Simulation summary

an antiparallel bilayer of GaSe-type AlTe on InSe with its upper layer shifted 7/12 of the cell's long diagonal from AbbA AccA stacking (sites lettered from the bottom, anions in capitals, strained to a common lattice, AbbA BaaB is at 1/3) was studied in r2SCAN+rVV10 (remark: not checked against measurements), where its energy relative to AbbA BaaB stacking equals 10.87 meV per unit cell, its interlayer spacing between the facing atomic planes equals 3.418 Å and its electrostatic potential step (vacuum above minus below) equals 105.7 mV.
an antiparallel bilayer of GaSe in AbbA AccA stacking (bottom-up stacking notation, uppercase anions) was studied in optB86b-vdW (remark: not checked against measurements; sensitive to the choice of valence shells), where its energy relative to AbbA BaaB stacking equals 68.29 meV per unit cell and its interlayer spacing between the facing atomic planes equals 3.867 Å.